Task: estimate the non-spin-polarized r2SCAN+rVV10//rev-vdW-DF2 result for HN(CH$_3$)$_2$(ads) → N(CH$_3$)$_2$(ads) + H(ads) on the Ru(0001) surface (remark: the same calculation in rev-vdW-DF2 missed its lab check; these minima needn't be the lowest).
Answer: E$_a$ (forward, from the last local minimum before the TS) 1.192 eV and reverse activation energy relative to the adjacent product-side local minimum 0.888 eV

Task: estimate the non-spin-polarized r2SCAN+rVV10//rev-vdW-DF2 in VASP result for the reaction CH3CH2CH2CH2* → CH3CH2CH2CH* + H* on tetragonal WSi2(112) (remark: the same calculation in rev-vdW-DF2 missed its lab check; these minima needn't be the lowest).
Answer: E$_a$ (forward, from the last local minimum before the TS) 1.443 eV and reverse activation energy relative to the adjacent product-side local minimum 0.108 eV